compound, space group, system, theory, Bader charge of the Co atom in charge state +1 [e], Bader charge of the Co atom in charge state 0 [e], Bader charge of the Co atom in charge state -1 [e]
ordered ZnSe0.25S0.75, P-43m, "Co at the Zn position, ordered phase of the alloy", r2SCAN, 1.03, 0.94, 0.62